First-principles data

DFT (r2SCAN) predicts that an Mg atom inserted into amorphous Ga₂O₃ (in the +2 charge state, mean over the most stable site of each cell) (remark: this method missed its lab check; a learned potential made the glass) has a distance from Mg to its nearest atom of 1.98 Å.
DFT (r2SCAN) gives an Mg atom inserted into amorphous Si₄O₅N₂ (in the +1 charge state, mean over the most stable site of each cell) (remark: this method missed its lab check; a learned potential made the glass) a distance from Mg to its nearest atom of 2.00 Å.